Simulation summary

A sheet of TiSnS3Se was studied in r2SCAN+rVV10, where its electronic DOS in a window of about ±0.2 eV centered on the Fermi energy equals 0.168 states/eV per atom.

PdNi3Ge2Si2 (Pm) (at 2.5 GPa) was studied in PBE, where its electronic DOS in a window of about ±0.2 eV centered on the Fermi energy equals 0.276 states/eV per atom.